First-principles data

Q: What does transition-state theory on optB88-vdW//r2SCAN+rVV10 (no better than guessing on published processes) give for the initial uptake of Hf(NO3)4 after the inhibitor aniline (100 Pa; a layer with a one-molecule gap in each cell wherever it stays) on clean W(110) vs. amorphous SiO2 with 4.1 OH/nm² (partial pressure of the precursor: 10 Pa) (remark: r2SCAN+rVV10 missed its lab check on sticking probabilities; first steps on ideal surfaces, not a film's selectivity; one patch of a glass that a learned potential made; the slab has a lower form; this approach missed its lab check on selectivity; uptake on W(110) may be too high)?
A: The log10(R_W(110)/R_SiO2) for uptake at 250 °C is 2.4 and the log10(R_W(110)/R_SiO2) for uptake at 350 °C is 3.0.